Calculated properties

HSE06 (partly with r²SCAN force constants) + T-matrix and Boltzmann transport predicts that Se_C in 4H-SiC (4H polytype, hexagonal (h) C site, neutral, averaged over directions) (remark: the same calculation in r2SCAN missed its lab check; from a small supercell, whose images affect the defect strongly) has a lattice thermal conductivity at 300 K for a defect concentration of 1 × 10¹⁷ cm⁻³ of 468 W/(m K), a lattice thermal conductivity (LTC) with 1 × 10^18 defects/cm^3 at T = 300 K of 442 W/(m K), a lattice thermal conductivity at 300 K for a defect concentration of 1 × 10¹⁹ cm⁻³ of 338 W/(m K) and a phonon thermal conductivity at 300 K and a defect density of 1 × 10²⁰ cm⁻³ of 175 W/(m K).